{"compound": "TlPS2Se2", "space_group": "P1, triclinic", "system": "constrained to the InPS2Se2 lattice", "method": "r2SCAN", "lowest optical phonon at the zone centre (negative if imaginary) [cm⁻¹]": 55.25, "mean electronic relative permittivity": 7.460, "long-wavelength refractive index (mean over directions)": 2.731}
{"compound": "ScIn2N3", "space_group": "P-3m1", "method": "PET-OMat-S+D3(BJ) (machine-learned potential)", "lowest optical phonon at the zone centre (negative if imaginary) [cm⁻¹]": 107.5, "mean lattice thermal conductivity at 300 K [W/(m K)]": 9.614, "lattice thermal conductivity across the c axis at 300 K [W/(m K)]": 9.839, "lattice thermal conductivity along the c axis at 300 K [W/(m K)]": 9.164, "mean lattice thermal conductivity at 300 K with a single isotope of each element [W/(m K)]": 9.621}
{"compound": "Rb4Li2BiSb", "space_group": "Amm2", "method": "HSE06", "lowest optical phonon at the zone centre (negative if imaginary) [cm⁻¹]": 41.57}
{"compound": "ordered Cd0.75Zn0.25Te", "space_group": "Amm2, orthorhombic", "system": "uniaxial strain ∥ [100]: +3%", "method": "HSE06", "lowest optical phonon at the zone centre (negative if imaginary) [cm⁻¹]": 32.14}
{"compound": "tin indium oxide (Sn3InO)", "space_group": "Pm-3m, cubic", "system": "(001) in-plane biaxial strain of +2%, no out-of-plane cell relaxation", "method": "PBEsol", "lowest optical phonon at the zone centre (negative if imaginary) [cm⁻¹]": -190.1}
{"compound": "W-Cu compound WCu4", "space_group": "I4/mmm, tetragonal", "method": "MACE-MPA-0 (machine-learned potential)", "lowest optical phonon at the zone centre (negative if imaginary) [cm⁻¹]": 82.04}
{"compound": "RbAuICl", "space_group": "Cm, monoclinic", "system": "constrained to the KAuICl lattice", "method": "r2SCAN", "lowest optical phonon at the zone centre (negative if imaginary) [cm⁻¹]": 51.40, "mean electronic relative permittivity": 2.622, "long-wavelength refractive index (mean over directions)": 1.619}
{"compound": "Fe-Pt-Ni compound FePt2Ni", "space_group": "P4/mmm, tetragonal", "system": "under biaxial strain of +0.5% in the (001) plane", "method": "HSE06", "lowest optical phonon at the zone centre (negative if imaginary) [cm⁻¹]": 103.3}
{"compound": "SeAt", "space_group": "P-1, triclinic", "method": "PET-MAD-S 1.6+D3(BJ) (machine-learned potential)", "remark": "doubtful: it relaxed to a cell whose proportions differ from the given one's by over 8%", "lowest optical phonon at the zone centre (negative if imaginary) [cm⁻¹]": 42.51}
{"compound": "indium aluminum arsenide (In2AlAs3)", "space_group": "Cmc21, orthorhombic", "method": "r2SCAN", "lowest optical phonon at the zone centre (negative if imaginary) [cm⁻¹]": 49.03, "mean lattice thermal conductivity at 300 K [W/(m K)]": 15.37, "mean lattice thermal conductivity at 300 K with a single isotope of each element [W/(m K)]": 15.39}
{"compound": "niobium", "space_group": "Fddd, orthorhombic", "method": "GFN1-xTB (tight binding)", "remark": "doubtful: it relaxed to a cell whose proportions differ from the given one's by over 8%", "lowest optical phonon at the zone centre (negative if imaginary) [cm⁻¹]": 57.28}
{"compound": "CsKLi2ZrTe4", "space_group": "P2, monoclinic", "method": "PET-OMAD-S (machine-learned potential)", "lowest optical phonon at the zone centre (negative if imaginary) [cm⁻¹]": 30.38}